HSE06 + spin-orbit coupling gives mobile holes (h⁺) in yttrium bismuth oxide (YBiO₄) (C2/c, monoclinic) a Seebeck coefficient at 900 K (doping 1e+18 per cm³) of 848 μV/K, a Seebeck coefficient at 900 K (doping 1e+19 per cm³) of 650 μV/K, a Seebeck coefficient at 900 K (doping 1e+20 per cm³) of 452 μV/K and a Seebeck coefficient at 900 K (doping 1e+21 per cm³) of 260 μV/K. r²SCAN predicts that AuOCl (R3̄, rhombohedral) (calculated at 600 K) has a median free path (heat carriers) of 32 nm, a median speed (heat carriers) of 1.9 km/s and a median lifetime (heat carriers) of 14 ps. r²SCAN gives CaTaSbO6 (P-31c) a rms displacement at 298 K (O, c) of 0.089 Å and a rms displacement at 298 K (O, perpendicular to c) of 0.084 Å. r²SCAN gives nickel phosphide (Ni₂P) (P6̄2m, hexagonal) a rms displacement along one axis at 0 K (Ni) of 0.046 Å and a rms displacement along one axis at 0 K (P) of 0.046 Å.